r²SCAN+rVV10 predicts that Rb4Ce3CrS8 (space group R-3m) has a formation energy of -1.83 eV/atom.
r²SCAN+U gives Cs3U2SCl10 (space group I4/mmm) a formation energy of -2.11 eV/atom.
r2SCAN meta-GGA predicts that Pd8AuSb2 (space group C2/m) has a formation energy of -0.30 eV/atom.
r2SCAN meta-GGA predicts that Y12Cu6Bi (space group No. 204) has a formation energy of -0.25 eV/atom.
r2SCAN meta-GGA gives Sr2Mg3In4Al (space group No. 115) a formation energy of -0.34 eV/atom.
r2SCAN meta-GGA gives Zr6FeGa2 (space group No. 189) a formation energy of -0.35 eV/atom.
r2SCAN meta-GGA predicts that La2Pt15Ag2 (space group No. 166) has a formation energy of -0.52 eV/atom.
r2SCAN meta-GGA gives Li2BaMg2Ge2 (space group No. 166) a formation energy of -0.51 eV/atom.
r²SCAN+rVV10 predicts that Cs2U3S8 (space group C2/m) has a formation energy of -1.64 eV/atom.
r2SCAN meta-GGA gives Rb3Sr2CeO6 (space group C2/m) a formation energy of -2.41 eV/atom.
r²SCAN+rVV10 predicts that C11H17NO5 (space group No. 4) has a formation energy of -0.30 eV/atom.
r²SCAN+rVV10 predicts that Ba2Pd (space group No. 160) has a formation energy of -0.41 eV/atom.
r2SCAN meta-GGA predicts that Ag4CuPd3O8 (space group No. 12) has a formation energy of -0.38 eV/atom.
r2SCAN meta-GGA gives Cu3Se2Cl2 (space group No. 10) a formation energy of -0.41 eV/atom.
r2SCAN meta-GGA predicts that CsBiSiO4 (space group No. 11) has a formation energy of -2.20 eV/atom.
r²SCAN+rVV10 gives BaLaAlS4 (space group No. 11) a formation energy of -2.14 eV/atom.